Computed values

1. HfSi2 in C2/c, Zn substituting for Hf, 1 in 10: DFT (PBEsol) electronic DOS in a window of about ±0.4 eV centered on the Fermi energy 0.253 states/eV per atom
2. cubic In3Sn intermetallic in Pm-3m, No. 221, neutral indium-site vacancy, periodic cell with 32 atoms: DFT (r2SCAN) (remark: doubtful) electronic DOS in a window of about ±0.4 eV centered on the Fermi energy 0.510 states/eV per atom
3. trigonal Ca3ZnAl3Ge2 (calcium zinc aluminum germanide) in P31m, No. 157, substitutional arsenic impurity at the germanium site, substituted fraction x = 1/6: DFT (r2SCAN) electronic DOS in a window of about ±0.4 eV centered on the Fermi energy 0.306 states/eV per atom
4. trigonal Ru7Ir5 intermetallic in P3m1, No. 156: r2SCAN+SOC electronic DOS in a window of about ±0.4 eV centered on the Fermi energy 0.849 states/eV per atom
5. tetragonal HfIrSb (hafnium iridium antimonide) in P-42m, No. 111: DFT (LDA) electronic DOS in a window of about ±0.4 eV centered on the Fermi energy 0.316 states/eV per atom
6. Hf2ZrTiSe8 in P3m1: rVV10 electronic DOS in a window of about ±0.4 eV centered on the Fermi energy 0.220 states/eV per atom
7. monoclinic Co3Ag2Al3 intermetallic in C2, No. 5, neutral aluminum on the silver site (next to 2 Ag, 6 Al and 4 Co), periodic cell with 32 atoms: r2SCAN+rVV10 electronic DOS in a window of about ±0.4 eV centered on the Fermi energy 0.397 states/eV per atom, spin polarization near the Fermi level -26.06 %, total magnetization of the cell 17.39 μ_B, maximum local spin moment 1.612 μ_B
8. rhombohedral Pd8AuSn6 intermetallic in R-3, No. 148, neutral tin-site vacancy, periodic cell with 30 atoms: DFT (PBEsol) electronic DOS in a window of about ±0.4 eV centered on the Fermi energy 0.433 states/eV per atom
9. tetragonal CaPd4P2 (calcium palladium phosphide) in P4_2/mnm, No. 136: rev-vdW-DF2 electronic DOS in a window of about ±0.4 eV centered on the Fermi energy 0.515 states/eV per atom
10. Ba3CaNi in R-3m, Co substituting for Ni, 1 in 7: DFT (r2SCAN) electronic DOS in a window of about ±0.4 eV centered on the Fermi energy 0.855 states/eV per atom
11. rhombohedral TaWS2Se2 in R3m, No. 160: DFT (LDA) (remark: doubtful: the average over energy may be far from the value at the Fermi level itself, and can even change the other way) electronic DOS in a window of about ±0.4 eV centered on the Fermi energy 0.366 states/eV per atom
12. tetragonal MnFe2MgN (manganese iron magnesium nitride) in P4/mmm, No. 123: DFT (LDA) electronic DOS in a window of about ±0.4 eV centered on the Fermi energy 1.141 states/eV per atom, spin polarization near the Fermi level -16.76 %, maximum local spin moment 2.442 μ_B
13. hexagonal Ta2Nb4CN5 in P-6m2, No. 187: r2SCAN+rVV10+SOC electronic DOS in a window of about ±0.4 eV centered on the Fermi energy 0.279 states/eV per atom
14. hexagonal VCoSi (vanadium cobalt silicide) in P6_3mc, No. 186, substitutional tungsten impurity at the vanadium site, substituted fraction x = 1/12: DFT (PBEsol) electronic DOS in a window of about ±0.4 eV centered on the Fermi energy 0.631 states/eV per atom
15. orthorhombic Ti3AgCu4 intermetallic in Pmm2, No. 25: optB86b-vdW electronic DOS in a window of about ±0.4 eV centered on the Fermi energy 0.836 states/eV per atom
16. trigonal ordered Sn1.5Si5.5C in P3m1, No. 156: hybrid DFT (HSE06) electronic DOS in a window of about ±0.4 eV centered on the Fermi energy 0.062 states/eV per atom